First-principles data

HISS predicts that Mg_Ga–V_Ga in GaN (gallium nitride) (spin magnetic moments of 2 and 1 μB in charge states -2 and -3, respectively) (remark: the pair isn't bound at some charges) has a generalised configuration coordinate offset ΔQ between the -2 and -3 charge states of 1.78 amu^½ Å and a maximum displacement of any atom between the q = -2 and q = -3 geometries of 0.12 Å.
optB88-vdW//rev-vdW-DF2 predicts that Al(dmap)(CH3)2 adsorbed on Al-terminated Ni2Al3(10-11) (dmap: 1-dimethylamino-2-propoxide) (remark: the same calculation in rev-vdW-DF2 missed its lab check on binding energies) has a harmonic Gibbs free energy of adsorption at 10 Pa and 200 °C of -0.25 eV, a harmonic Gibbs free energy of adsorption at 10 Pa and 300 °C of 0.03 eV and a harmonic Gibbs free energy of adsorption at 10 Pa and 400 °C of 0.32 eV.
PBEsol gives rutile-type TiO2 with 1 In and 1 P substituted on the Ti sublattice per 16-formula-unit cell (lowest-energy config. found, stress = 0, SG Cm, ideal rutile axes, a ≤ b) (remark: not checked against measurements) a lattice constant a of 4.604 Å, a unit-cell edge length b of 4.604 Å, a c-axis length of 2.943 Å, a formula-unit volume of 31.19 Å3 and a maximum deviation of the cell angles from 90° of 0.9 °.
rev-vdW-DF2//r2SCAN+rVV10 predicts that NH2 on β-Si3N4(0001) (6.0 Si-H/nm², 6.0 NH/nm²) (adsorbed without dissociation, 0.67/nm²) (remark: not checked against measurements; at best metastable, as a reacted form is lower in r2SCAN+rVV10) has an adsorption energy, negative when adsorption is favourable of -0.34 eV.
HSE06 on HSE06+D3(BJ) geometries predicts that an O atom (bonded to 2 H at 1.00 to 1.01 Å and 1 Al at 1.99 Å; 2.3 Å from the defect's centre; 1.0 Å into the amorphous Al2O3 from the interface) at an O dangling bond (backed by one Al) (charge -1; 1.4 Å into the amorphous Al2O3 from the interface) in a stack of a-Al2O3-coated WSe2 monolayer (remark: one small model of the interface; includes a wider rearrangement of the stack; a bond of the stack has broken) has an IAO partial charge on O in the ground state of -0.74 e.
r2SCAN predicts that Be_Ga–Si_Ga in β-Ga2O3 (q = 0, 4-fold coordinated Ga site, host Ga–O bond lengths 1.84–1.87 Å) has a Bader charge of one Ga atom 4.5 Å from the defect center of 1.92 e.
r2SCAN gives N_P–H_i in InP (indium phosphide) (charge +1, C3v symmetry, local vibrational mode: the 3rd highest of 4, 2-fold degenerate) a harmonic vibrational wavenumber of 415 cm^-1, a harmonic wavenumber for a supercell of 64 lattice sites with single-k-point sampling of 425 cm^-1, a harmonic wavenumber with deuterium substituted for the hydrogen atom of the defect of 396 cm^-1 and a harmonic LVM frequency (defect nitrogen as ¹⁵N instead of ¹⁴N) of 403 cm^-1.
r2SCAN predicts that a freestanding [110]-oriented nanowire, 1.21 nm in diameter, of Ru2Al3 intermetallic (#139) (Al22Ru15 per period, 37 atoms in total) (remark: this method missed its lab check on elements' work functions; magnetic here, unlike the bulk, perhaps spuriously) has a work function Φ of 4.24 eV.
r2SCAN on HSE06 geometries predicts that the Na_Al defect in AlN (aluminum nitride) (charge +2, spin 1, about C3v symmetry, nucleus: N with 4 Al at 1.86 to 1.90 Å, 2.86 Å from the atom with the most spin, mean of 6 alike) (remark: the ground state is unsure; may be spin-contaminated) has a ¹⁴N nuclear quadrupole coupling constant of 0.18 MHz and a Voronoi spin population of the atom of 0.059 electrons.
r2SCAN+rVV10 predicts that the reaction TaCl5 → TaCl4* + Cl* (dissociative adsorption) on bare Pt(111) (1.07 nm² cell) (remark: not checked against measurements; its electronic state is in doubt) has an adsorption energy of the reactant before it reacts (negative values mean binding) of -2.26 eV and a reaction energy from separated reactants to product of -2.62 eV.
r2SCAN on r2SCAN+rVV10 geometries predicts that the reaction Ge-Ge + HCl → Ge-Cl + H-Ge of one molecule with one Ge-Ge bond in amorphous-phase GeSe (at a single 2.6 Å bond chosen to give a low transition state, with the attacked Ge bonded to 3 Se and 1 Ge and the departing Ge bonded to 2 Se and 1 Ge at 92° and 93° to the bond) (remark: the same calculation in r2SCAN+rVV10 missed its lab check on reaction energies; a learned potential made the glass; the attacked bond doesn't fully break) has a reaction energy relative to the gas-phase molecule and the pristine glass (negative = exothermic) of 0.57 eV.
LDA on r2SCAN+rVV10 geometries gives a T-phase (P42/nmc) Hf0.5Zr0.5O2 (101) film with 6 layers of metal ions and vacuum on both sides (indexed on a 3.6 × 3.6 × 5.2 Å cell, Hf and Zr in alternate planes, bare, doped with 1 Y for Hf and 1 interstitial H per 45 Å² cell, dopants in the middle layers) (remark: not checked against measurements; the doped film is only metastable) an E_sol relative to bixbyite Y2O3 and H2O (taken up) and monoclinic HfO2 (given off) of 0.057 eV per Y and a magnitude of the change in the vacuum-level step ΔE_vac due to doping of 0.15 eV.
r2SCAN predicts that the (101) surface of ZrAl3 (I4/mmm) (D023 structure, 15.6 Å slab, with a stepped cut in a cell of 8.00 × 9.06 Å at 77°, on one of the slab's two faces, for the Al atom 0.96 Å below the outermost atom) has a q_Bader of -0.04 e and a d_min(Al-Al) of 2.719 Å.
rev-vdW-DF2 predicts that the reaction Rh(acac)3* + H* → Rh(acac)2* + Hacac* on Rh(211) precovered with 10.1 H per nm² (1.78 nm² cell, Hacac: acetylacetone (enol), acac: acetylacetonate) (remark: this method missed its lab check on clean surfaces' barriers; the barrier may be too low, as DFT didn't follow the whole path; a lower path may have been missed; only an estimate, as no saddle converged) has a transition-state energy relative to the separately adsorbed reactants of 1.86 eV.
r2SCAN with a full core hole predicts that the mean spectrum of 8 random O atoms in amorphous In-Zn oxide (In:Zn = 1:2) (defect-free, quenched sample 6, 1 eV broadening, energy scale calibrated to ZnO's measured peak) (remark: not checked against measurements; a learned potential made the glass) has an O K-edge XAS peak cross-section (1st of 2 peaks) of 0.90 Mb and an O K-edge XANES peak height (absolute cross section, 2nd of 2 peaks) of 0.81 Mb.
RPBE//rev-vdW-DF2 predicts that the reaction Al(N(CH3)2)(acac)* → Al(N(CH3)2)* + acac* on Al/Cu-terminated η2-CuAl(001) (axes b < c < a) (acac: acetylacetonate) has an activation energy (Ea) relative to the adsorbed reactant state of 1.57 eV.
r2SCAN gives an O atom (bonded to 3 Ga; 2.82 Å from the defect) at an O vacancy with one H 2.4 Å away (charge -1; as H on metal; the missing O was bonded to 3 Ga; the metals nearest to the vacant site are Ga at 1.5 Å, Ga at 1.7 Å, Ga at 2.1 Å, Ga at 3.1 Å and Zn at 3.4 Å) in amorphous Ga-Zn oxide (Ga:Zn = 5:1) (remark: not checked against measurements; a learned potential made the glass; metals trap two of the electrons; without the cell's charged background, about 0.2 eV higher per unit of positive charge; with the core hole its sign may differ) an initial-state ΔBE(O 1s) vs. the O mean in the defect-free film of -0.14 eV and an initial-state O 1s core-level binding energy shift relative to the same atom in the defect-free structure of 0.15 eV.
LAK ΔSCF on r2SCAN geometries predicts that an O atom (of a hydroxyl; neighbours In at 2.18 Å (which has 6 O), In at 2.29 Å (6 O), In at 2.56 Å (6 O); H at 0.975 Å; 0.97 Å from the defect) at interstitial H (charge +1; as a hydroxyl; nearest metals Zn at 2.5 Å, In at 2.6 Å, In at 2.7 Å, In at 2.9 Å and In at 3.1 Å) in amorphous In-Zn oxide (In:Zn = 5:1) (remark: a learned potential made the glass; without the cell's charged background, about 0.2 eV higher per unit of positive charge) has an O 1s binding energy relative to the average for oxygen in the defect-free film of 1.30 eV.
r2SCAN+rVV10 gives the reaction C2H5* + H* → C2H6(g) (recombinative desorption) at two neighbouring top atoms (In-C2H5 and In-H) on otherwise H-covered InN(0001) (H on three top atoms in four, 1.30 nm² cell) a transition-state interatomic distance of the C–H bond made in the reaction of 1.57 Å, a transition-state interatomic distance of the In–C bond broken in the reaction of 2.40 Å, a transition-state interatomic distance of the In–H bond broken in the reaction of 1.97 Å and a minimum possible magnitude of the imaginary frequency at the saddle point of 1298 cm^-1.
harmonic transition-state theory on r2SCAN+rVV10//rev-vdW-DF2 gives the decomposition of Al(CH3)2Cl* to Al(CH3)Cl* + CH3* on the (110) face of IrAl terminated by both aluminum and iridium and carrying 3.9 Al adatoms per square nanometer (lateral cell area: 1.02 nm²) (remark: the same calculation in rev-vdW-DF2 missed its lab check on clean surfaces' barriers; it may split as it lands; the saddle is mainly another motion than the bond's breaking; may be too fast, as any rise to the separated fragments isn't counted; further bonds break past the saddle) a decadic logarithm of the forward rate coefficient in s⁻¹ at 200 °C of 6.9, a decadic logarithm of the forward rate coefficient in s⁻¹ at 300 °C of 7.8 and a decadic logarithm of the forward rate coefficient in s⁻¹ at 400 °C of 8.5.
HSE06 predicts that a substitutional vanadium impurity at the Te site in alpha-TeO2 (remark: this method missed its lab check on levels) has a luminescence band width at room temperature for capture of a hole by the defect with charge -1 of 0.78 eV.
HSE06 ΔSCF on r2SCAN+rVV10 geometries predicts that a Hf atom (in C7H11HfN; bonded to N and 5 C, and to 3 O of the surface) of the adsorbed product of the step O-H* + O-Hf(C5H5)(NMe2)2* → (O)2Hf(C5H5)(NMe2)* + HNMe2 (earlier: HfCp(NMe2)3 binds at O-H and loses NMe2 as HNMe2) on OH-terminated m-HfO2(001) (7.6 bridging OH nm⁻²) (θ = 0.95 nm⁻²) (remark: its lab check passed, but had no case like this; its calibration, in a metal, may not carry over; the product may have lower forms; less sure for a transition metal in a compound) has a binding energy Eb of the hafnium 4f7/2 level with respect to the vacuum level of the surface without adsorbates (calibrated to one measured line) of 21.33 eV.
r2SCAN+rVV10 gives Co_3 on H-terminated Ge(100)-(2×1), one H per dimer atom (lowest-energy isomer located, incl. any surface reaction) (remark: this method missed its lab check; an atom lies within the surface; it reacts with the surface, and a lower structure may well be missing; the reference is hcp Co, though this method puts fcc lower) an E_form per atom (vs. bulk metal) of 1.49 eV.
TASK on r2SCAN+rVV10 geometries predicts that γ-InSe (R3m) with Ge on 3.12% of the In sites (5.3×10²⁰ cm⁻³) (bulk layered crystal, periodic array of neutral dopants, site beside 3 Se and 1 In (in its layer's upper half, along z), at the undoped r2SCAN+rVV10 lattice, site symmetry 3m, no spin-orbit coupling) (remark: not checked against measurements; another form is close in energy, and other methods may prefer it) has a net magnetic moment per dopant of 1 μB, a local magnetic moment of Ge of 0.17 μB and a moment carried by the atoms neighbouring germanium of 0.32 μB.
r2SCAN predicts that a Zn atom (with a share of the trapped electrons; neighbours O at 1.91, 2.01 and 2.17 Å; nearest metal Ga at 2.39 Å; 1.48 Å from the defect) at an O vacancy with one H 3.5 Å away (charge -1; as H on metal; the missing O was bonded to 1 Ga and 3 Zn; the metals nearest to the vacant site are Zn at 1.5 Å, Ga at 1.7 Å, Zn at 2.0 Å, In at 3.3 Å and Ga at 3.5 Å) in amorphous In-Ga-Zn oxide (In:Ga:Zn = 3:2:1) (remark: a learned potential made the glass; metals trap two of the electrons, and in HSE06 such forms are almost never as stable as charge +1) has an increase in s-electron count within the atomic sphere relative to the same atom without the defect of 0.09.
r2SCAN+rVV10 predicts that a C atom (in C5H5MgO3; bonded to H and 2 C; C-C 1.36 to 1.46 Å) of the adsorbed product of the step O-Mg(C5H5)* + O3 → O-Mg(C5H5O3)* (earlier: MgCp2 binds at O-H and loses Cp as CpH) on hydroxylated MgO(111), with 13.1 bridging OH per nm² (coverage 1.09 per nm²) (remark: the product may have lower forms) has a C–H bond length of 1.09 Å and a height relative to the topmost heavy atom of the surface before adsorption of 3.3 Å.
HSE06 on r2SCAN geometries predicts that a Ga atom (bonded to 4 O; 3.31 Å from the defect) at interstitial H (charge -1; as H on metal; nearest metals Ga at 1.6 Å, Zn at 1.9 Å, Ga at 3.0 Å, Ga at 3.3 Å and Ga at 3.6 Å) in a-GaZnO (Ga:Zn = 2:1) (remark: such values missed their lab check; a learned potential made the glass; usually not the lowest form at this charge; includes a lasting rearrangement of the glass) has a quadrupole interaction constant C_Q of the ⁷¹Ga nucleus of 21.0 MHz.
HSE06 at r2SCAN's lattice gives C on Si's site next to Ga on Si's site in 4H-SiC (P63mc) (4H polytype, charge -1, Cs symmetry, local vibrational mode: the highest of 4, mostly of atoms other than the defect's C, in a phonon gap) (remark: its lab check passed, but had no case like this) a harmonic vibrational wavenumber of 710 cm^-1.
PBEsol gives the band of the bend of OH bonded to two Al (the 3rd highest in wavenumber of 3 such; one mode per cell) at the reacting site before the step O-H* + HfCl4 → O-HfCl3* + HCl on OH-terminated amorphous Al2O3 (7.2 OH nm⁻²) (A_cell = 1.1 nm²) (remark: not checked against measurements; one small patch, and a learned potential made the glass; other bonds also changed, which the equation doesn't show; less sure, as it couples to atoms that were held; rough, from few k-points) an in-plane IR intensity per cell (x + y) of 510 km/mol.
HSE06 predicts that Mo_W in free-standing monolayer 2H-WS2 under 2% biaxial tensile strain (remark: not checked against measurements) has a neutral-defect formation energy versus bcc Mo and bcc W of -0.20 eV.
PBEsol on HSE06 geometries predicts that F on O's site next to Zr on Si's site in alpha-quartz SiO2 (P3221) (charge 0, spin 1/2, about C1 symmetry, nucleus: F with 1 Si at 1.69 Å and 1 Zr at 2.24 Å, part of the defect, 2.24 Å from the atom with the most spin) (remark: this charge is never the stable one) has a Voronoi spin population of the atom of 0.106 electrons.
transition-state theory with Eckart tunneling on PBE0-D3(BJ)//ωB97X-D3(BJ) predicts that the gas-phase oxidative addition Mo(EtCp)2 + H2O → MoH(EtCp)2(OH) (remark: the same calculation in ωB97M-V missed its lab check on rates; needs a change of spin, so may be far slower; another path, which needs no crossing of spins, may set the rate; may be far slower at low pressure) has a log10 k_HPL (singlet pathway, T = 100 °C, k in cm³/molecule/s) of -22.1, a log10 k_HPL (singlet pathway, T = 200 °C, k in cm³/molecule/s) of -20.6, a log10 k_HPL (singlet pathway, T = 300 °C, k in cm³/molecule/s) of -19.5 and a log10 k_HPL (singlet pathway, T = 400 °C, k in cm³/molecule/s) of -18.7.